* Au₄H₄SeS₃ [Cm], ε_biax = -2.4% in the (100) plane, all other strains zero: ωB97X theoretical band gap 6.2 eV
* K₂YBiS₄ [P2/m]: r2SCAN lowest optical phonon at the zone centre (negative if imaginary) 54.43 cm⁻¹
* NiGe2 [Pnnm]: HSE06 theoretical band gap 0.0 eV
* Ga₆P₅Sb [P3m1]: GFN1-xTB (tight binding) elastic constant C44 26.34 GPa, Poisson's ratio (Hill average) 0.330, Vickers hardness (empirical estimate) 3.872 GPa, longitudinal speed of sound in a polycrystal 4.970 km/s, transverse speed of sound in a polycrystal 2.503 km/s, elastic Debye temperature 291.7 K
* BAl₂N₃ [Cc], -1% biaxial strain parallel to (100): PBEsol energy relative to the unstrained cell 3.256 meV/atom, mean in-plane stress, positive in tension -6.048 GPa
* Cd₃HgS₂Te₂ [P3m1], -1% uniaxial deformation along [0001]: r2SCAN+rVV10+SOC volume 29 Å³/atom
* LuAt3 [Cmcm]: PET-MAD-S 1.6+D3(BJ) (machine-learned potential) formation energy -1.3 eV/atom
* Ca₂AsH [P3̄m1]: SCAN+rVV10 volume 25 Å³/atom
* HfAuCu₄ [F4̄3m], +2% biaxial strain parallel to (001): HSE06 theoretical band gap 0.0 eV
* CaB2SnO6 [R-3c]: PBEsol (remark: without LO-TO splitting) highest zone-center phonon 1237 cm-1
* AgYTe₂ [R3m]: B3LYP theoretical smallest direct gap 1.857 eV
* Mo₂In₃Sb [Fmm2]: PET-OMat-S (machine-learned potential) lowest optical phonon at the zone centre (negative if imaginary) 81.28 cm⁻¹
* NaMg2AlS4 [I-42m], +1.2% biaxial strain in the (100) plane: r2SCAN+D3(BJ) volume 22 Å³/atom
* BeZnPb₂P₂As₂ [P1]: PET-OMat-S (machine-learned potential) lowest optical phonon at the zone centre (negative if imaginary) 60.93 cm⁻¹
* InGa₃N₄ [P4̄m2]: GFN1-xTB (tight binding) volume 14 Å³/atom
* MgYZn₂ [Fm3̄m]: TM density of states within about 0.2 eV of the Fermi level 0.340 states/eV per atom, mean Fermi velocity 7.821 10⁵ m/s